First-principles data

- Mg3Zn3SSe5 [Cm], 1 + 1 superlattice: LDA (remark: doubtful: it includes the strain energy of another functional's geometry) formation energy per atom -0.93 eV per atom